- trigonal BiCuAuAg [P3m1], lattice parameters set to AgAuCuSn values: PBE (remark: doubtful) ⟨v_F⟩ 9.924 10⁵ m/s
- LaIn3 [Pm-3m]: PW91 (remark: doubtful) ⟨v_F⟩ 6.006 10⁵ m/s
- orthorhombic TiNbSi2 [Cmmm]: r²SCAN (remark: doubtful) ⟨v_F⟩ 4.553 10⁵ m/s
- Ag3Bi [Pm-3m]: PBE (remark: doubtful) ⟨v_F⟩ 10.66 10⁵ m/s